Simulation summary

rev-vdW-DF2 run on α-cristobalite SiO2(101) surface with 4.9 single silanol groups per nm², band of the O-H stretch of weakly hydrogen-bonded OH bonded to Si (the lower in wavenumber of 2 such; one mode per cell) at the reacting site before the step O-H* + Hf(MeCp)2Me(OMe) → O-Hf(MeCp)2(OMe)* + CH4, 1.6 nm² supercell (remark: not checked against measurements) finished: out-of-plane IR intensity per cell = 17 km/mol